First-principles data

crystal  space group  case  functional  lowest optical phonon frequency at Γ (imaginary shown as negative) [cm-1]
ZrSn2S4Se2  Cm  +0.75% biaxial strain in the (010) plane  HSE06+D3(BJ)  40.76
BeS3Zn2  Imm2  -  PET-MAD-S 1.6 (machine-learned potential)  97.73